Crystal & Symmetry & Case & Theory & Remark & Result \\
\hline
hexagonal WMo$_2$Se$_6$ & P$\bar{6}$m2, no. 187 & -3% (0001) biaxial strain & DD-r²SCANH & - & calculated smallest direct gap 2.245 eV \\
BaCoSe2O8 & R-3 & spins 120° spiral & B1WC & - & calculated band-gap energy 3.39 eV \\
Ta2VSnSe8 & P3m1 & - & rev-vdW-DF2 & - & formation energy from the elements -0.60 eV per atom \\
orthorhombic BaAg$_2$SiSe$_2$Te$_2$ & Fmm2, no. 42 & [001] axis strained uniaxially by +2% & DFT-PBEsol & - & total energy per atom referenced to zero strain 0.723 meV atom⁻¹; uniaxial stress σ (positive in tension) 0.429 GPa \\
rhombohedral Mg$_2$ZrTiO$_6$ & R3, no. 146 & +3% (11$\bar{2}$0) biaxial strain & mTASK & - & strong-absorption onset (α = 10 μm⁻¹) 4.904 eV; reflectance (589 nm) 10.85 %; refractive index at 589 nm 1.982; k (589 nm) 0.000; refractive index at 193 nm 2.337; k (193 nm) 0.804 \\
cubic SrPbGe$_2$O$_6$ & Fm$\bar{3}$m, no. 225 & - & RPA@r²SCAN & - & formation energy from the elements -2.01 eV per atom \\
tetragonal Co$_4$IrAl$_5$ & P4/mmm, no. 123 & - & DFT (LDA) & doubtful & density of states N(E) averaged over approximately E$_F$ ± 0.2 eV 0.467 states/eV per atom; maximum site-projected spin moment 0.000 μ_B \\
triclinic SrAg$_2$SnS$_3$Se & P1, no. 1 & [010] axis strained uniaxially by +1.5% & hybrid DFT (HSE06) & - & atomic volume 25.3 Å^3/atom \\